Calculated properties

dissociative electron ionisation of an isolated SnF₄(OH₂) molecule into SnF₃(OH₂)⁺, atomic fluorine and 2 outgoing electrons / CCSD(T)//ωB97X-D3(BJ) (remark: not checked against measurements) / thermochemical threshold energy at 0 K 13.04 eV
CrO₂Cl₂ + HI → CrO₂ClI + HCl (gas-phase protonolysis) / PBE0-D3(BJ)//ωB97X-D3(BJ) (remark: the same calculation in ωB97M-V missed its lab check on transition metals' reaction enthalpies) / reaction enthalpy at 298 K -14.4 kJ/mol